Computed values

Na₃LiWO₅ in P1̄, no. 2
functional: HSE06, on the structure from r²SCAN, of the electrons alone, at long wavelengths
HSE06 birefringence: 0.077
n (HSE06): 1.758

BaY3F11 in P-1
functional: HSE06, on the structure from r²SCAN, of the electrons alone, at long wavelengths
HSE06 birefringence: 0.022
n (HSE06): 1.550

SrZr2O5 in Cmcm
functional: HSE06, on the structure from r²SCAN, of the electrons alone, at long wavelengths
HSE06 birefringence: 0.021
n (HSE06): 1.929

HfSi₂O₆ in C2/c, no. 15
functional: HSE06, on the structure from r²SCAN, of the electrons alone, at long wavelengths
HSE06 birefringence: 0.042
n (HSE06): 1.681

MgSb₂Te₄ in R3̄m, no. 166
functional: HSE06, on the structure from r²SCAN+rVV10, of the electrons alone, at long wavelengths
HSE06 birefringence: 0.823
n (HSE06): 4.364

Zn3V2O8 in Cmce
functional: HSE06, on the structure from r²SCAN, of the electrons alone, at long wavelengths
HSE06 birefringence: 0.026
n (HSE06): 2.055

ordered Ga₀.₇₅Al₀.₂₅N in Pm, no. 6
functional: HSE06, on the structure from r²SCAN, of the electrons alone, at long wavelengths
HSE06 birefringence: 0.031
n (HSE06): 2.206

Rb₂TeF₇ in C2/c, no. 15
functional: HSE06, on the structure from r²SCAN, of the electrons alone, at long wavelengths
HSE06 birefringence: 0.019
n (HSE06): 1.504

α-GeSe in Pnma
functional: HSE06, on the structure from r²SCAN+rVV10, of the electrons alone, at long wavelengths
HSE06 birefringence: 0.200
n (HSE06): 3.500
experiment: refractive index 4.25 (at 589 nm)

Ca2BiO2(AsO4) in Cmc21
functional: HSE06, on the structure from r²SCAN, of the electrons alone, at long wavelengths
HSE06 birefringence: 0.129
n (HSE06): 1.842

Ge₂TeS₂ in Cc, no. 9
functional: HSE06, on the structure from r²SCAN+rVV10, of the electrons alone, at long wavelengths
HSE06 birefringence: 0.510
n (HSE06): 2.450

YSb3S6 in P21/m
functional: HSE06, on the structure from r²SCAN+rVV10, of the electrons alone, at long wavelengths
HSE06 birefringence: 0.567
n (HSE06): 3.254

orthorhombic Y₂TiO₅ in Pnma, no. 62
functional: HSE06, on the structure from r²SCAN+rVV10, of the electrons alone, at long wavelengths
HSE06 birefringence: 0.026
n (HSE06): 1.962

CaTi2O5 in Pbam
functional: HSE06, on the structure from r²SCAN+rVV10, of the electrons alone, at long wavelengths
HSE06 birefringence: 0.219
n (HSE06): 2.106

CsSbS₂ in P2₁/c, no. 14
functional: HSE06, on the structure from r²SCAN+rVV10, of the electrons alone, at long wavelengths
HSE06 birefringence: 0.416
n (HSE06): 2.254

Hf₃SnO₈ in P2, no. 3
functional: HSE06, on the structure from r²SCAN, of the electrons alone, at long wavelengths
HSE06 birefringence: 0.062
n (HSE06): 2.020

Ca₃Al₃N₅ in P1̄, no. 2
functional: HSE06, on the structure from r²SCAN, of the electrons alone, at long wavelengths
HSE06 birefringence: 0.032
n (HSE06): 2.137

Ruddlesden-Popper Ba2ZrO4 in I4/mmm
functional: HSE06, on the structure from r²SCAN+rVV10, of the electrons alone, at long wavelengths
HSE06 birefringence: 0.028
n (HSE06): 1.987

BaZn2O3 in Immm
functional: HSE06, on the structure from r²SCAN, of the electrons alone, at long wavelengths
HSE06 birefringence: 0.004
n (HSE06): 2.019

Li2O in Fm-3m
functional: HSE06, on the structure from r²SCAN+rVV10, of the electrons alone, at long wavelengths
HSE06 birefringence: 0.000
n (HSE06): 1.640
experiment: refractive index 1.644 (antifluorite (C1), at 589 nm)

AgBiP₂Se₆ in R3̄, no. 148
functional: HSE06, on the structure from r²SCAN+rVV10, of the electrons alone, at long wavelengths
HSE06 birefringence: 0.651
n (HSE06): 2.903

BaZnO₂ in P3₁21, no. 152
functional: HSE06, on the structure from r²SCAN, of the electrons alone, at long wavelengths
HSE06 birefringence: 0.009
n (HSE06): 1.897

CrN₂ in P6₃/mmc, no. 194
functional: HSE06, on the structure from r²SCAN, of the electrons alone, at long wavelengths
HSE06 birefringence: 0.809
n (HSE06): 5.000

ZnCrO₄ in Cmcm, no. 63
functional: HSE06, on the structure from r²SCAN, of the electrons alone, at long wavelengths
HSE06 birefringence: 0.167
n (HSE06): 2.005